Simulation summary

- In0.875Ga0.125P0.875Sb0.125/In0.25Ga0.75P0.25Sb0.75 on In0.875Ga0.125As(001): HSE06+SOC CBO (second layer relative to the first layer) 0.275 eV, VBO (first layer relative to the second layer) -0.529 eV, calculated bandgap of the first layer 0.822 eV, calculated bandgap of the second layer 0.567 eV
- InAs₀.₄₃₇₅P₀.₅₆₂₅/In₀.₇₅Ga₀.₂₅As heterojunction, pseudomorphic on InAs₀.₄₃₇₅P₀.₅₆₂₅(001): HSE06+SOC CBO (second layer relative to the first layer) -0.239 eV, VBO (first layer relative to the second layer) -0.215 eV, calculated bandgap of the first layer 0.876 eV, calculated bandgap of the second layer 0.422 eV
- GaAs₀.₀₆₂₅Sb₀.₉₃₇₅/InAs heterojunction, pseudomorphic on GaSb(001): HSE06+SOC CBO (second layer relative to the first layer) -0.788 eV, VBO (first layer relative to the second layer) 0.550 eV, calculated bandgap of the first layer 0.500 eV, calculated bandgap of the second layer 0.263 eV
- Zn₀.₃₇₅Cd₀.₆₂₅Se/Zn₀.₀₆₂₅Cd₀.₆₈₇₅Mg₀.₂₅Se heterojunction, pseudomorphic on InP(001): HSE06+SOC CBO (second layer relative to the first layer) 0.0843 eV, VBO (first layer relative to the second layer) 0.153 eV, calculated bandgap of the first layer 1.62 eV, calculated bandgap of the second layer 1.86 eV
- In₀.₈₇₅Ga₀.₁₂₅As/In₀.₈₁₂₅Al₀.₁₈₇₅As₀.₈₇₅P₀.₁₂₅ heterojunction, pseudomorphic on GaSb(001): HSE06+SOC CBO (second layer relative to the first layer) 0.296 eV, VBO (first layer relative to the second layer) 0.116 eV, calculated bandgap of the first layer 0.218 eV, calculated bandgap of the second layer 0.630 eV
- Si₀.₆₈₇₅Ge₀.₃₁₂₅/Si₀.₀₆₂₅Ge₀.₉₃₇₅ heterojunction, pseudomorphic on Si(001): HSE06+SOC CBO (second layer relative to the first layer) 0.258 eV, VBO (first layer relative to the second layer) -0.655 eV, calculated bandgap of the first layer 0.896 eV, calculated bandgap of the second layer 0.498 eV
- Al₀.₆₂₅Ga₀.₃₇₅As/Ge heterojunction, pseudomorphic on Ge(110): HSE06+SOC (remark: this method failed a lab check: barrier for electrons) CBO (second layer relative to the first layer) -0.239 eV
- β-Ga2O3/β-AlGaO3 on β-AlGaO3(−201): a dielectric-dependent hybrid+SOC CBO (second layer relative to the first layer) 0.870 eV, calculated bandgap of the first layer 5.24 eV, calculated bandgap of the second layer 6.33 eV